{"formula": "hexagonal ScTiSnN", "sg": "P6₃mc, #186", "case": "neutral titanium vacancy (V_Ti), 32 atoms per supercell", "xc": "OFR2", "mean density of states in a window of roughly ±0.4 eV centred on EF [states/eV per atom]": 0.428}
{"formula": "tetragonal ordered Zr₀.₈₇₅Ti₀.₁₂₅N", "sg": "P4/mmm, #123", "xc": "SG4", "mean density of states in a window of roughly ±0.4 eV centred on EF [states/eV per atom]": 0.344}